Calculated properties

* a-InGaZnO (In:Ga:Zn = 3:2:1) with one O atom replaced by N, threefold O site in the pristine host, with Ga at 1.84 Å and In at 2.08 and 2.11 Å: r²SCAN (remark: a learned potential made the glass; not checked against measurements, and a related check on crystals missed; one site in one model) incorporation energy of ½N2 into the O vacancy (initial charge 0, final charge -1, Fermi energy at the CBM, negative if exothermic) 0.94 eV, incorporation energy of ½N2 into the O vacancy (initial charge +2, final charge -1, Fermi energy at the CBM, negative if exothermic) 1.87 eV
* F on O's site in amorphous In-Ga-Zn oxide (In:Ga:Zn = 3:1:2), at an O site originally bonded to Ga at 1.95 Å, In at 2.08 Å, In at 2.19 Å, In at 2.27 Å: r²SCAN (remark: a learned potential made the glass; not checked against measurements; one site in one model) incorporation energy of ½F2 into the O vacancy (initial charge 0, final charge +1, Fermi energy at the CBM, negative if exothermic) -3.78 eV, incorporation energy of ½F2 into the O vacancy (initial charge +2, final charge +1, Fermi energy at the CBM, negative if exothermic) -4.59 eV
* N_O in amorphous In-Ga oxide (In:Ga = 1:1), O site originally coordinated by Ga (2.02 Å) and three In (2.09, 2.17 and 2.33 Å): HSE (remark: a learned potential made the glass; not checked against measurements, and a related check on crystals missed; one site in one model) incorporation energy of ½N2 into the O vacancy (initial charge 0, final charge -1, Fermi energy at the CBM, negative if exothermic) -0.12 eV, incorporation energy of ½N2 into the O vacancy (initial charge +2, final charge -1, Fermi energy at the CBM, negative if exothermic) -1.59 eV
* one N atom replacing one O atom in a-InGaZnO4, O site, original bond lengths 1.89 Å (Ga), 1.95 Å (Zn), 2.12 Å (In): HSE (remark: a learned potential made the glass; not checked against measurements, and a related check on crystals missed; one site in one model) incorporation energy of ½N2 into the O vacancy (initial charge 0, final charge -1, Fermi energy at the CBM, negative if exothermic) -0.16 eV, incorporation energy of ½N2 into the O vacancy (initial charge +2, final charge -1, Fermi energy at the CBM, negative if exothermic) -0.23 eV
* N on O's site in amorphous Ga2O3, at an O site originally bonded to Ga at 1.86 Å, Ga at 1.86 Å, Ga at 1.91 Å: HSE (remark: a learned potential made the glass; not checked against measurements, and a related check on crystals missed; one site in one model) incorporation energy of ½N2 into the O vacancy (initial charge 0, final charge -1, Fermi energy at the CBM, negative if exothermic) -1.12 eV, incorporation energy of ½N2 into the O vacancy (initial charge +2, final charge -1, Fermi energy at the CBM, negative if exothermic) -3.96 eV
* a-InGaZnO (In:Ga:Zn = 3:1:1) with one O atom replaced by F, O site originally coordinated by Ga (2.00 Å) and three In (2.19, 2.32 and 2.34 Å): DD-PBE0 (remark: a learned potential made the glass; not checked against measurements; one site in one model) incorporation energy of ½F2 into the O vacancy (initial charge 0, final charge +1, Fermi energy at the CBM, negative if exothermic) -5.18 eV, incorporation energy of ½F2 into the O vacancy (initial charge +2, final charge +1, Fermi energy at the CBM, negative if exothermic) -5.09 eV
* F_O in amorphous In-Ga oxide (In:Ga = 1:5), O site originally coordinated by three Ga atoms at 1.84, 1.84 and 1.92 Å: HISS (remark: a learned potential made the glass; not checked against measurements; one site in one model) incorporation energy of ½F2 into the O vacancy (initial charge 0, final charge +1, Fermi energy at the CBM, negative if exothermic) -3.42 eV, incorporation energy of ½F2 into the O vacancy (initial charge +2, final charge +1, Fermi energy at the CBM, negative if exothermic) -6.12 eV
* F on O's site in amorphous In-Ga-Zn oxide (In:Ga:Zn = 2:1:1), at an O site originally bonded to Zn at 1.97 Å, In at 2.16 Å, In at 2.18 Å, In at 2.26 Å: r²SCAN (remark: a learned potential made the glass; not checked against measurements; one site in one model) incorporation energy of ½F2 into the O vacancy (initial charge 0, final charge +1, Fermi energy at the CBM, negative if exothermic) -5.18 eV, incorporation energy of ½F2 into the O vacancy (initial charge +2, final charge +1, Fermi energy at the CBM, negative if exothermic) -4.60 eV